First-principles data

With DFT-HSE06, we obtain for the (110) surface of Y5Cu4Al in P4/mmm (4.9 Å film) (remark: doubtful: it includes the strain energy of another functional's geometry) a surface energy of 1.14 J/m².

With PET-OMat-S (machine-learned potential), we obtain for the (100) surface of VGa3 in I4/mmm, #139 (film 9.2 angstroms in thickness) a surface energy of 1.26 J/m².

With PET-OMat-S (machine-learned potential), we obtain for the (11-20) surface of Co3AgCu2 in P3m1, #156 (film 5.1 angstroms in thickness) a surface energy of 1.59 J/m².

Calculations on the (110) surface of Ag5Cu in P4/mmm, #123 (film 4.0 angstroms in thickness) with PET-OMat-S (machine-learned potential) yield a surface energy of 0.89 J/m².

Calculations on the (11-20) surface of Pb2CdSn2S5 in R-3m, #166 (film 6.1 angstroms in thickness) with DFT-PBEsol yield a surface energy of 0.48 J/m².

Calculations on the (001) surface of Sc4FeTe in C2/c, #15 (film 10.1 angstroms in thickness) with DFT-r2SCAN yield a surface energy of 1.35 J/m².

Calculations on the (010) surface of Li2TeS3 in P21/c (17.0 Å film) with DFT-HSE06 (remark: doubtful: it includes the strain energy of another functional's geometry) yield a surface energy of 0.33 J/m².

With DFT (LDA), we obtain for the (100) surface of YSc4AlN6 in C2/m (9.5 Å film) (remark: doubtful: it includes the strain energy of another functional's geometry) a surface energy of 2.87 J/m².